{"formula": "wurtzite GaN", "sg": "P63mc", "case": "As on N's site next to a vacancy of N, charge 0, spin 1/2, about Cs symmetry, nucleus: N with 4 Ga at 1.92 to 1.97 Å, 4.7 Å from the atom with the most spin", "xc": "HSE", "integrated p spin density inside the atomic PAW sphere [electrons]": 0.051}